| crystal | expt. | functional | remark | result |
|---|---|---|---|---|
| SiO$_{2}$(111) (α-cristobalite type) with a Pt(001) overlayer | Pt on SiO2 (amorphous): Schottky barrier for electrons 4.5 eV (film, metal-SiO2-Si(100) tunnel diodes, oxide 2-4 nm, mean value, C-V curves) | r²SCAN+rVV10 with HSE06 band edges | - | Schottky barrier Φ$_{n}$ 3.73 eV |
| a-Ti$_{0.8}$Al$_{0.2}$O$_{1.9}$/3C-SiC interface | - | r²SCAN with hybrid band edges | a learned potential made the glass; this method failed its lab check | conduction band offset (Ti$_{0.8}$Al$_{0.2}$O$_{1.9}$ relative to 3C-SiC) 0.918 eV; valence band offset (barrier for holes) 1.888 eV |
| YCu$_{5}$(10-10) (P6/mmm) on BiVO$_{4}$(001) (Pbcn) | - | r²SCAN+rVV10 with HSE06 band edges | this method failed a lab check: a barrier's change between two metals on one substrate | Schottky barrier Φ$_{n}$ 0.20 eV |
| Pt$_{2}$Si(112) (I4/mmm) on Pb$_{2}$ZrTiO$_{6}$(100) (I4mm) [perovskite (110)] | - | r²SCAN+rVV10 with HSE06 band edges | this method failed a lab check: a barrier's change between two metals on one substrate | Schottky barrier Φ$_{n}$ 0.62 eV; Schottky barrier Φ$_{p}$ 2.49 eV |